Simulation summary

formula	case	theory	E_strain [meV per atom]	uniaxial stress σ (positive in tension) [GPa]
rock-salt AsY	-1.5% strain applied along the [001] axis	CHGNet 0.3.0 (machine-learned potential)	1.577	-1.363